Relaxed structures from a DFT study of an ordered monolayer of the phosphonic acid C11H23O3P (R-PO(OH)2 → RPO3H* + H*, R = undec-10-enyl, H* on a surface anion) on bare monoclinic WO3(001)

They can include metastable forms, forms that only their symmetry keeps from distorting, and reference structures, such as a clean host or a free molecule. Many lattices were held, and may come from another functional. Learned potentials proposed many of the starting structures, and made any amorphous part.

A slab (22 C, 46 H, 54 O, 2 P and 16 W atoms), relaxed in rev-vdW-DF2 with the first 32 atoms held:
140
Lattice="5.1873 5.2081 0 -5.2289 5.2081 0 0 0 54" pbc="T T F"
O -1.098 1.441 1.007
O -0.805 6.32 1
O -2.29 4.812 2.746
O 2.88 4.854 2.699
W -1.08 6.256 2.661
W 4.048 6.331 2.661
O -4.856 5.127 2.781
O -2.564 7.489 2.782
O 0.109 2.528 3.24
O 0.368 5.108 3.168
O 2.628 7.508 3.171
O 0.051 7.768 3.194
W 1.564 3.659 3.407
W -3.744 3.763 3.408
O 4.067 5.947 4.964
O -1.424 6.228 4.975
O 1.916 3.687 5.095
O -3.694 4.072 5.104
W -1.072 1.102 6.664
O 0.459 2.131 6.727
O -2.209 2.538 6.728
O 0.05 4.708 6.725
W -1.014 6.202 6.665
O 0.395 7.387 6.666
O 2.626 5.152 7.223
O -2.19 7.699 7.233
O -0.018 9.959 7.222
W 1.601 3.622 7.293
W -3.709 3.694 7.293
O -2.533 5.107 7.284
O -0.984 1.367 8.868
O -0.675 6.237 8.857
O 1.21 3.568 9.013
O 1.501 8.453 9
O 3.146 4.637 10.55
O -2.025 4.595 10.621
W -1.014 6.163 10.599
W 4.224 6.155 10.595
O -4.62 5.133 10.651
O -2.551 7.24 10.675
O 0.578 5.156 11.07
O 2.668 7.22 11.097
O 0.022 7.746 11.128
W 1.593 8.751 11.149
O 0.087 2.497 11.198
W 1.597 3.584 11.152
O 4.212 5.816 12.776
O -1.235 6.037 12.786
O 1.987 3.622 12.877
O -3.498 3.89 12.883
W -0.879 0.94 14.522
O 0.71 1.926 14.533
W -0.893 6.141 14.528
O 0.669 7.155 14.467
O -1.934 2.48 14.572
O 0.129 4.515 14.682
O -1.93 7.68 14.871
O 0.086 9.731 14.946
W -3.523 3.544 15.02
W 1.704 3.531 15.034
O 2.727 5.097 15.029
O -2.451 5.066 15.083
O -0.716 1.177 16.681
O -0.574 6.207 16.688
O 1.585 3.316 16.8
O 1.692 8.371 16.762
H 2.854 3.954 17.546
H -3.049 7.199 17.487
H -2.324 3.876 17.551
H 2.089 7.149 17.579
O 3.687 4.286 18.014
P -1.304 5.798 17.956
P 3.868 5.852 17.97
O -1.558 4.252 18.096
O -2.732 6.452 18.089
O 2.437 6.446 18.232
H -4.158 4.545 19.115
H 0.373 1.817 19.16
H 1.024 4.536 19.159
H 0.299 7.029 19.212
C -0.304 0.988 19.42
C -0.363 6.18 19.446
C -4.757 4.975 19.934
C 0.428 4.974 19.976
H -0.997 1.361 20.195
H -1.093 6.529 20.197
H -0.287 9.401 20.237
H -0.282 4.191 20.293
H -2.498 3.664 20.731
H 2.71 3.691 20.742
H -3.142 6.11 20.82
H 2.043 6.127 20.84
C -3.844 5.307 21.112
C 1.351 5.32 21.143
C -3.069 4.077 21.586
C 2.141 4.094 21.604
H 1.432 3.295 21.896
H -4.444 5.715 21.95
H 1.4 8.495 21.879
H 0.759 5.721 21.988
H -0.79 2.686 22.348
H -0.806 7.907 22.356
H -1.392 5.13 22.467
H 3.826 5.142 22.477
C -2.119 4.346 22.752
C 3.097 4.36 22.765
C -1.372 3.09 23.201
C -1.387 8.309 23.21
H -2.108 2.304 23.461
H -2.125 7.524 23.467
H -2.687 4.758 23.611
H 2.535 4.774 23.626
H 0.916 1.653 24.059
H 0.315 4.08 24.144
H 0.9 6.868 24.065
H 0.301 9.293 24.156
C -0.443 3.313 24.394
C -0.458 8.526 24.404
C 0.245 2.028 24.855
C 0.228 7.24 24.862
H -0.522 1.244 25.002
H -0.539 6.456 25.005
H -1.033 3.731 25.233
H -1.048 8.944 25.244
H 1.884 2.896 26.01
H 1.862 8.11 26.022
C 1.041 2.196 26.157
C 1.024 7.403 26.164
C -3.692 6.103 26.712
C 1.529 6.1 26.708
H -4.435 5.295 26.76
H 0.791 5.288 26.751
H 0.374 2.67 26.907
H 0.354 7.866 26.919
C 2.77 5.867 27.142
H -1.685 6.644 27.138
H 3.534 6.65 27.129
C -2.454 5.866 27.154
H 3.064 4.896 27.549
H -2.168 4.897 27.571

A slab (22 C, 46 H, 54 O, 2 P and 16 W atoms), relaxed in rev-vdW-DF2 with the first 32 atoms held:
140
Lattice="5.1873 5.2081 0 -5.2289 5.2081 0 0 0 54" pbc="T T F"
O -1.098 1.441 1.007
O -0.805 6.32 1
O -2.29 4.812 2.746
O 2.88 4.854 2.699
W -1.08 6.256 2.661
W 4.048 6.331 2.661
O -4.856 5.127 2.781
O -2.564 7.489 2.782
O 0.109 2.528 3.24
O 0.368 5.108 3.168
O 2.628 7.508 3.171
O 0.051 7.768 3.194
W 1.564 3.659 3.407
W -3.744 3.763 3.408
O 4.067 5.947 4.964
O -1.424 6.228 4.975
O 1.916 3.687 5.095
O -3.694 4.072 5.104
W -1.072 1.102 6.664
O 0.459 2.131 6.727
O -2.209 2.538 6.728
O 0.05 4.708 6.725
W -1.014 6.202 6.665
O 0.395 7.387 6.666
O 2.626 5.152 7.223
O -2.19 7.699 7.233
O -0.018 9.959 7.222
W 1.601 3.622 7.293
W -3.709 3.694 7.293
O -2.533 5.107 7.284
O -0.984 1.367 8.868
O -0.675 6.237 8.857
O 1.199 3.583 9.011
O 1.472 8.495 9.008
O -2.047 4.606 10.638
O 3.129 4.632 10.56
W -1.027 6.175 10.6
W 4.148 6.192 10.602
O -2.578 7.238 10.634
O -4.66 5.153 10.773
O 2.606 7.219 10.987
O 0.553 5.152 11.109
O -0.007 7.758 11.124
O 0.052 2.512 11.186
W 1.577 3.573 11.151
W 1.551 8.793 11.152
O 4.031 5.964 12.783
O -1.316 6.126 12.79
O 1.989 3.544 12.873
O -3.419 3.755 12.899
O 0.627 1.895 14.528
O 0.069 4.48 14.519
W 4.283 6.038 14.54
W -0.921 6.063 14.523
O 0.604 7.121 14.515
O 0.023 9.665 14.692
O -1.99 2.429 14.916
W 1.675 3.481 15.024
O -2.534 5.059 15.04
O 2.65 5.065 15.006
O -2.009 7.634 15.036
W 1.664 8.705 15.045
O -0.627 0.767 16.705
O -0.608 5.921 16.687
O 1.287 3.383 16.759
O 1.341 8.546 16.793
H 1.996 2.164 17.424
H 1.984 7.371 17.489
H 0.024 8.276 17.609
H 0.033 3.083 17.651
P -1.257 6.502 17.934
O -2.823 6.574 17.899
P -1.231 1.303 17.991
O 2.392 6.585 17.996
O -0.755 7.976 18.19
O -0.704 2.763 18.275
H -4.243 4.647 19.027
H 0.937 4.679 19.036
H -1.626 4.629 19.271
H 3.615 4.604 19.284
C -1.019 5.537 19.425
C 4.224 5.508 19.45
C -4.776 5.115 19.87
C 0.394 5.153 19.869
H -4.195 6.016 20.137
H 0.969 6.058 20.131
H -1.528 6.13 20.209
H 3.726 6.082 20.255
H 2.154 3.127 20.646
H -3.005 3.082 20.666
H -0.345 3.356 20.804
H -0.316 8.513 20.785
C 0.323 4.199 21.064
C 0.343 9.359 21.057
C -3.496 3.599 21.515
C 1.673 3.635 21.506
H -2.823 4.429 21.802
H 2.353 4.46 21.796
H -0.156 4.715 21.919
H -0.151 9.867 21.91
H -1.867 6.752 22.324
H 0.852 1.831 22.371
H 3.384 6.744 22.379
H 0.869 7.009 22.395
C 1.532 2.653 22.67
C 1.542 7.839 22.69
C -2.377 7.268 23.162
C 2.858 7.26 23.207
H -1.658 2.874 23.521
H 1.029 3.163 23.515
H -1.695 8.084 23.468
H 1.025 8.359 23.52
H -0.751 5.143 24.014
H 4.489 5.169 24.031
H -3.245 5.475 24.009
H 1.974 5.474 24.049
C -2.563 6.29 24.322
C 2.663 6.281 24.366
C -1.256 5.689 24.835
C 3.965 5.662 24.873
H -0.564 6.498 25.135
H -0.543 1.247 25.235
H -3.078 6.803 25.158
H 2.153 6.796 25.204
H 3.013 3.883 25.629
H 0.34 8.672 25.619
H -2.169 3.945 25.721
H 0.364 3.525 25.772
C 3.738 4.639 25.995
C -1.464 4.744 26.027
C -0.235 9.153 26.423
C -0.186 4.129 26.508
H 3.261 5.129 26.861
H -1.951 5.292 26.852
C 0.331 4.284 27.729
C 0.225 9.077 27.674
H 1.151 8.548 27.912
H 1.277 3.819 28.015
H -0.177 4.883 28.489
H -0.31 9.543 28.506

A slab (22 C, 46 H, 54 O, 2 P and 16 W atoms), relaxed in rev-vdW-DF2 with the first 32 atoms held:
140
Lattice="5.1873 5.2081 0 -5.2289 5.2081 0 0 0 54" pbc="T T F"
O -1.098 1.441 1.007
O -0.805 6.32 1
O -2.29 4.812 2.746
O 2.88 4.854 2.699
W -1.08 6.256 2.661
W 4.048 6.331 2.661
O -4.856 5.127 2.781
O -2.564 7.489 2.782
O 0.109 2.528 3.24
O 0.368 5.108 3.168
O 2.628 7.508 3.171
O 0.051 7.768 3.194
W 1.564 3.659 3.407
W -3.744 3.763 3.408
O 4.067 5.947 4.964
O -1.424 6.228 4.975
O 1.916 3.687 5.095
O -3.694 4.072 5.104
W -1.072 1.102 6.664
O 0.459 2.131 6.727
O -2.209 2.538 6.728
O 0.05 4.708 6.725
W -1.014 6.202 6.665
O 0.395 7.387 6.666
O 2.626 5.152 7.223
O -2.19 7.699 7.233
O -0.018 9.959 7.222
W 1.601 3.622 7.293
W -3.709 3.694 7.293
O -2.533 5.107 7.284
O -0.984 1.367 8.868
O -0.675 6.237 8.857
O 1.225 3.563 9.015
O 1.504 8.46 9.002
W -0.961 0.963 10.598
O -2.019 4.599 10.628
O 3.161 4.64 10.582
W -0.984 6.152 10.603
O -4.615 5.144 10.66
O -2.539 7.239 10.713
O 0.597 5.16 11.042
O 2.671 7.226 11.101
O 0.027 7.754 11.12
O 0.084 2.508 11.185
W 1.617 3.57 11.157
W 1.593 8.764 11.154
O 4.238 5.851 12.804
O -1.182 6.027 12.78
O 1.93 3.634 12.893
O -3.505 3.888 12.89
W -0.984 6.196 14.537
W 4.193 6.173 14.549
O 0.037 7.76 14.543
O 0.057 2.528 14.577
O 2.613 7.191 14.598
O 0.586 5.126 14.757
O -2.599 7.169 14.821
W -3.565 3.593 15.044
O -1.99 4.578 15.001
O 3.194 4.585 15.037
O -4.629 5.138 15.003
W 1.627 3.546 15.062
O -1.054 1.256 16.723
O -0.944 6.413 16.68
O 1.452 3.473 16.835
O 1.527 8.504 16.804
H 2.748 4.207 17.603
H 0.255 3.933 17.707
H -4.186 4.498 17.66
H 1.314 7.235 17.675
P 4.4 5.719 18.018
P -0.437 5.972 18.035
O 3.579 4.375 18.144
O -4.523 5.275 18.227
O 1.07 6.417 18.239
O -0.445 4.419 18.271
H -1.701 2.415 19.118
H -1.846 7.573 19.068
H -2.324 5.902 19.411
C -1.461 6.588 19.369
C -1.124 1.543 19.467
H 0.804 2.528 19.496
H 3.406 6.159 20.13
H 0.612 8.289 20.102
C 0.147 1.989 20.2
H 0.714 1.101 20.525
C -0.713 6.678 20.713
H 0.047 5.879 20.787
C -0.05 8.037 20.951
H -0.834 8.819 20.973
H -0.809 3.7 21.141
H 1.637 4.108 21.148
C -0.116 2.881 21.413
H -1.434 6.486 21.527
H -3.226 4.596 21.768
C 1.201 3.459 21.936
H 1.924 2.631 22.072
H -0.617 2.295 22.209
H 1.583 7.349 22.194
C 0.75 8.076 22.253
C -3.883 4.252 22.591
H -4.721 4.975 22.641
H 2.841 5.484 22.854
H 0.371 5.064 23.145
H 0.106 7.734 23.089
C 1.109 4.244 23.243
H -2.03 6.124 23.501
H 3.199 3.989 23.726
C 2.466 4.817 23.658
H -2.227 3.627 23.848
C -3.11 4.294 23.911
H 0.73 3.583 24.049
C -2.667 5.703 24.303
H -3.556 6.36 24.365
H -0.928 1.516 24.647
H -3.75 3.88 24.716
H 1.761 6.446 24.901
C 2.444 5.578 24.982
H -0.824 7.623 25.267
C 3.831 6.054 25.419
H 4.51 5.181 25.482
H -0.991 5.148 25.566
C -1.905 5.768 25.625
H 2.018 4.929 25.772
C -1.53 7.208 26.009
H -2.451 7.822 25.95
H -2.527 5.328 26.429
H -1.979 2.488 26.707
C -1.366 1.571 26.773
H 0.853 8.335 26.893
C 0.005 1.912 27.272
H 0.7 1.064 27.358
C -0.949 7.332 27.384
H 3.323 6.119 27.51
C 0.424 3.133 27.618
H -0.237 4.003 27.557
C 0.22 7.908 27.678
H 1.435 3.311 27.993
H -1.553 6.909 28.199
H 0.592 7.973 28.702

A slab (11 C, 23 H, 51 O, 1 P and 16 W atoms), relaxed in rev-vdW-DF2 with the first 32 atoms held:
102
Lattice="5.1873 5.2081 0 -5.2289 5.2081 0 0 0 54" pbc="T T F"
O -1.098 1.441 1.007
O -0.805 6.32 1
O -2.29 4.812 2.746
O 2.88 4.854 2.699
W -1.08 6.256 2.661
W 4.048 6.331 2.661
O -4.856 5.127 2.781
O -2.564 7.489 2.782
O 0.109 2.528 3.24
O 0.368 5.108 3.168
O 2.628 7.508 3.171
O 0.051 7.768 3.194
W 1.564 3.659 3.407
W -3.744 3.763 3.408
O 4.067 5.947 4.964
O -1.424 6.228 4.975
O 1.916 3.687 5.095
O -3.694 4.072 5.104
W -1.072 1.102 6.664
O 0.459 2.131 6.727
O -2.209 2.538 6.728
O 0.05 4.708 6.725
W -1.014 6.202 6.665
O 0.395 7.387 6.666
O 2.626 5.152 7.223
O -2.19 7.699 7.233
O -0.018 9.959 7.222
W 1.601 3.622 7.293
W -3.709 3.694 7.293
O -2.533 5.107 7.284
O -0.984 1.367 8.868
O -0.675 6.237 8.857
O 1.196 3.592 9.012
O 1.493 8.464 9.003
O -2.053 4.609 10.63
O 3.115 4.654 10.563
W -1.052 6.184 10.579
W 4.213 6.163 10.597
O -2.569 7.266 10.622
O -4.644 5.124 10.682
O 0.528 5.156 11.133
O 2.66 7.227 11.096
O 0.007 7.738 11.141
O 0.077 2.492 11.203
W 1.574 3.607 11.173
W 1.578 8.75 11.181
O -1.415 6.111 12.747
O 4.177 5.813 12.787
O 1.992 3.578 12.891
O -3.499 3.854 12.918
W -1 6.107 14.445
O 0.645 1.954 14.515
W 4.309 6.064 14.542
O -2.013 2.413 14.643
O 0.085 4.571 14.628
O 0.533 7.147 14.58
O 0.111 9.729 14.944
O 2.721 5.04 15.042
W 1.652 3.509 15.108
O -2.006 7.588 15.101
W 1.687 8.677 15.136
O -2.415 5.023 15.21
O -0.724 1.125 16.639
O 1.3 3.435 16.812
O 1.6 8.318 16.846
H -1.356 8.692 17.733
H 2.203 7.267 17.906
H 0.412 2.903 18.037
P -0.979 1.224 18.128
O 2.684 6.584 18.477
H -1.938 6.172 18.633
O -0.214 2.476 18.709
H -4.618 4.821 18.738
C -1.336 8.944 18.808
C 4.747 4.99 19.035
H 2.852 3.953 19.103
H 0.162 7.426 19.212
C -0.813 7.753 19.614
C -1.781 6.569 19.657
H -2.563 3.888 19.79
H -2.771 6.928 20.002
H 4.754 5.273 20.103
H -0.347 5.031 20.194
C -1.294 5.451 20.582
H -0.612 8.082 20.652
C -2.308 4.323 20.774
H 2.07 6.888 20.902
H -3.248 4.744 21.184
H -0.873 2.796 21.276
H -1.05 5.887 21.57
C -1.808 3.209 21.696
C 2.363 7.29 21.887
H 3.066 3.433 22.113
H 3.833 5.746 22.329
H 1.44 7.695 22.345
C 2.107 3.755 22.529
H 1.334 2.99 22.638
H -1.542 3.639 22.682
C 2.891 6.138 22.757
C 1.899 5.022 22.894
H 0.921 5.302 23.309
H 3.144 6.537 23.759

A slab (11 C, 23 H, 51 O, 1 P and 16 W atoms), relaxed in rev-vdW-DF2 with the first 32 atoms held:
102
Lattice="5.1873 5.2081 0 -5.2289 5.2081 0 0 0 54" pbc="T T F"
O -1.098 1.441 1.007
O -0.805 6.32 1
O -2.29 4.812 2.746
O 2.88 4.854 2.699
W -1.08 6.256 2.661
W 4.048 6.331 2.661
O -4.856 5.127 2.781
O -2.564 7.489 2.782
O 0.109 2.528 3.24
O 0.368 5.108 3.168
O 2.628 7.508 3.171
O 0.051 7.768 3.194
W 1.564 3.659 3.407
W -3.744 3.763 3.408
O 4.067 5.947 4.964
O -1.424 6.228 4.975
O 1.916 3.687 5.095
O -3.694 4.072 5.104
W -1.072 1.102 6.664
O 0.459 2.131 6.727
O -2.209 2.538 6.728
O 0.05 4.708 6.725
W -1.014 6.202 6.665
O 0.395 7.387 6.666
O 2.626 5.152 7.223
O -2.19 7.699 7.233
O -0.018 9.959 7.222
W 1.601 3.622 7.293
W -3.709 3.694 7.293
O -2.533 5.107 7.284
O -0.984 1.367 8.868
O -0.675 6.237 8.857
O 1.209 3.567 9.014
O 1.51 8.456 9.002
O 3.129 4.641 10.549
O -2.027 4.601 10.646
O -4.627 5.122 10.649
W 4.22 6.146 10.579
W -1.005 6.169 10.603
O -2.544 7.244 10.672
O 0.568 5.14 11.102
O 2.682 7.225 11.12
O 0.032 7.738 11.131
O 0.091 2.473 11.218
W 1.595 3.568 11.181
W 1.603 8.756 11.176
O 4.211 5.732 12.733
O -1.264 6.067 12.802
O 2.001 3.584 12.901
O -3.518 3.892 12.909
W 4.291 6.072 14.447
W -0.88 6.082 14.539
O 0.611 7.211 14.47
O 0.182 4.528 14.619
O 0.625 1.916 14.655
O -1.957 2.398 14.678
O -1.986 7.623 14.988
W -3.514 3.508 15.121
O -2.417 5.013 15.11
O 2.781 5.081 15.139
O 0.088 9.795 15.076
W 1.728 3.497 15.151
O -0.512 6.103 16.64
O 1.619 8.343 16.824
O 1.467 3.345 16.874
H -2.947 7.389 17.759
H -1.281 3.576 17.865
H 0.528 8.051 17.945
P -0.943 6.447 18.053
O -2.492 6.633 18.246
O -0.259 7.788 18.528
H 3.378 6.291 18.708
C -1.289 3.834 18.937
H 0.589 4.956 18.985
H -2.343 4.013 19.211
C -0.489 5.123 19.164
H 0.259 2.376 19.358
C -0.736 2.661 19.747
C 3.522 6.653 19.746
H 2.818 3.944 19.761
H 2.52 6.971 20.1
H 4.992 5.131 20.227
H -0.602 5.492 20.198
C 4.033 5.511 20.627
H -0.57 2.983 20.792
C 3.044 4.353 20.764
H -2.893 6.844 20.832
H 2.087 4.738 21.169
H -0.724 8.049 21.256
H 4.259 5.911 21.634
C -1.677 8.434 21.666
C -2.676 7.286 21.821
H 1.59 2.479 22.192
H -1.964 3.427 22.395
H -1.228 5.774 22.441
C -2.958 3.779 22.689
H -1.438 8.848 22.666
C -2.199 6.183 22.779
H 1.449 8.231 22.797
C -3.197 5.073 22.916
H -4.208 5.381 23.213
H -2.015 6.639 23.772

A slab (11 C, 23 H, 51 O, 1 P and 16 W atoms), relaxed in rev-vdW-DF2 with the first 32 atoms held:
102
Lattice="5.1873 5.2081 0 -5.2289 5.2081 0 0 0 54" pbc="T T F"
O -1.098 1.441 1.007
O -0.805 6.32 1
O -2.29 4.812 2.746
O 2.88 4.854 2.699
W -1.08 6.256 2.661
W 4.048 6.331 2.661
O -4.856 5.127 2.781
O -2.564 7.489 2.782
O 0.109 2.528 3.24
O 0.368 5.108 3.168
O 2.628 7.508 3.171
O 0.051 7.768 3.194
W 1.564 3.659 3.407
W -3.744 3.763 3.408
O 4.067 5.947 4.964
O -1.424 6.228 4.975
O 1.916 3.687 5.095
O -3.694 4.072 5.104
W -1.072 1.102 6.664
O 0.459 2.131 6.727
O -2.209 2.538 6.728
O 0.05 4.708 6.725
W -1.014 6.202 6.665
O 0.395 7.387 6.666
O 2.626 5.152 7.223
O -2.19 7.699 7.233
O -0.018 9.959 7.222
W 1.601 3.622 7.293
W -3.709 3.694 7.293
O -2.533 5.107 7.284
O -0.984 1.367 8.868
O -0.675 6.237 8.857
O 1.223 3.572 9.017
O 1.531 8.467 9.003
O 3.146 4.646 10.582
O -4.612 5.14 10.64
W -0.988 6.195 10.606
W 4.235 6.155 10.582
O -2.013 4.616 10.694
O -2.544 7.249 10.692
O 0.583 5.158 11.092
O 2.686 7.229 11.131
O 0.033 7.764 11.081
O 0.085 2.496 11.201
W -3.566 3.559 11.175
W 1.599 3.581 11.191
O 4.278 5.764 12.755
O -1.175 6.141 12.817
O 1.962 3.589 12.92
O -3.58 3.863 12.916
W 4.262 6.113 14.47
O -1.948 2.445 14.619
W -0.901 6.116 14.572
O 0.628 7.215 14.641
O 0.166 4.557 14.664
O 0.626 1.935 14.778
O -2.467 5.073 14.98
O -1.976 7.676 14.993
W -3.539 3.556 15.141
O 2.765 5.122 15.095
W 1.709 3.511 15.178
O 0.075 9.823 15.16
O -0.746 6.072 16.696
O 1.499 3.503 16.913
O 1.855 8.488 16.853
H -2.299 4.055 17.841
H -0.356 8.604 17.994
H 1.117 4.634 18.107
P -0.753 5.702 18.162
O -1.646 4.45 18.501
O 0.697 5.352 18.674
H -2.355 7.256 18.847
H 0.171 0.639 18.871
C -0.454 8.325 19.056
C -1.316 7.062 19.175
H 3.232 4.604 19.398
H 0.566 8.103 19.416
C 4.196 4.293 19.842
C -0.039 0.28 19.9
H 0.765 2.948 19.977
H -1.368 6.701 20.218
H -1.491 1.846 20.284
H -4.294 5.15 20.308
C -0.575 1.434 20.749
H -1.27 9.178 20.874
C 0.441 2.557 20.96
H 1.299 5.209 21.105
H -0.982 4.144 21.297
H 1.347 2.141 21.444
H -0.886 1.04 21.736
C -0.099 3.712 21.806
C 0.933 4.81 22.066
H 0.314 8.693 22.334
H -0.518 6.394 22.433
H 1.812 4.374 22.579
H -0.466 3.315 22.772
C 1.24 8.334 22.793
C 0.383 5.968 22.914
H -3.163 3.866 22.965
C 1.394 7.052 23.133
H 2.34 6.735 23.593
H 0.054 5.564 23.892
